First-principles data

one antimony atom on free-standing monolayer 1H-MoS$_2$ with a vacancy of one molybdenum and three of its sulfur neighbours (cut from the upper face), where the adatom comes to rest after approaching the upper face by r²SCAN+rVV10 => distance of closest approach between Sb and S atoms 2.64 angstrom